Q: What does r2SCAN meta-GGA give for Ru diffusion via vacancies in W2C (P-31m) (on W's site, paired with a vacancy of W) (remark: not checked against measurements; activation energies built on it missed their lab check)?
A: The migration barrier (along [001]) is 3.02 eV, the upper bound on the migration barrier (in all three dimensions) is 3.18 eV and the top of the highest hop in which the guest moves (above the lowest guest-vacancy pair) is 2.34 eV.